Ca₂Y₄Zn₃ (space group I4/mmm, #139) by r2SCAN meta-GGA → net moment 0.00 μB per atom